DFT results

1. amorphous AlOF (a-AlOF), ligand transfer F* + In(CH3)3 → CH3* + InF(CH3)2, which hands CH3 to a top Al atom (originally bonded to 4 F and 2 O), surface area of 1.39 nm² per cell: HSE06-D3(BJ)//r2SCAN+rVV10 (remark: not checked against measurements; one site of one small amorphous model; the starting site has a lower form) ΔE$_{min}$ of the bound states found relative to the separated reactants -2.01 eV, ΔE$_{reaction}$, most strongly bound state found to noninteracting products 2.92 eV
2. α-AlF3(01-12) at its sixfold site, ligand transfer F* + Ga(CH3)3 → CH3* + GaF(CH3)2, which hands CH3 to a top Al atom (originally bonded to 6 F), 1.92 nm² cell: r2SCAN+rVV10 (remark: not checked against measurements) ΔE$_{min}$ of the bound states found relative to the separated reactants -2.15 eV, ΔE$_{reaction}$, most strongly bound state found to noninteracting products 2.90 eV
3. non-crystalline Al$_2$O$_3$ with 7.2 F atoms per square nanometre, ligand transfer F* + SiCl2(CH3)2 → Cl* + SiFCl(CH3)2, which hands Cl to a top Al atom (originally bonded to 2 O and 2 F), surface area of 1.11 nm² per cell: rev-vdW-DF2//r2SCAN+rVV10 (remark: not checked against measurements; one patch of a glass that a learned potential made; the surface is metastable, as it has a lower form) ΔE$_{min}$ of the bound states found relative to the separated reactants -1.10 eV, ΔE$_{reaction}$, most strongly bound state found to noninteracting products 0.92 eV
4. InF3(01-12), ligand transfer F* + HI → I* + HF, which hands I to a top In atom (originally bonded to 6 F), 1.17 nm² cell: RPBE//r2SCAN+rVV10 (remark: not checked against measurements) ΔE$_{min}$ of the bound states found relative to the separated reactants -1.17 eV, ΔE$_{reaction}$, most strongly bound state found to noninteracting products 0.72 eV
5. (100) HfF$_4$ surface, ligand transfer F* + SiBr4 → Br* + SiFBr3, which hands Br to a top Hf atom (originally bonded to 6 F), surface area of 1.52 nm² per cell: RPBE//r2SCAN+rVV10 (remark: not checked against measurements) ΔE$_{min}$ of the bound states found relative to the separated reactants 0.63 eV
6. (0001) LaF$_3$ surface, ligand transfer F* + SiHCl(CH3)2 → Cl* + SiHF(CH3)2, which hands Cl to a top La atom (originally bonded to 9 F), surface area of 1.33 nm² per cell: RPBE//r2SCAN+rVV10 (remark: not checked against measurements) ΔE$_{min}$ of the bound states found relative to the separated reactants -0.17 eV, ΔE$_{reaction}$, most strongly bound state found to noninteracting products -0.10 eV
7. fluorine-terminated m-ZrO$_2$($\bar{1}$11) with a F surface density of 18.0 nm⁻², ligand transfer F* + HBr → Br* + HF, which hands Br to a top Zr atom (originally bonded to 5 F and 3 O), surface area of 1.33 nm² per cell: HSE06-D3(BJ)//r2SCAN+rVV10 (remark: not checked against measurements; the starting site has a lower form; the surface is metastable, as it has a lower form) ΔE$_{min}$ of the bound states found relative to the separated reactants -0.60 eV
8. fluorinated wurtzite ZnO(10$\bar{1}$0) with 11.9 F/nm², ligand transfer F* + ZrCl4 → Cl* + ZrFCl3, which hands Cl to a top Zn atom (originally bonded to 4 F and 1 O), surface area of 1.34 nm² per cell: RPBE//r2SCAN+rVV10 (remark: not checked against measurements; the surface is metastable, as it has a lower form) ΔE$_{min}$ of the bound states found relative to the separated reactants -0.71 eV, ΔE$_{reaction}$, most strongly bound state found to noninteracting products 0.10 eV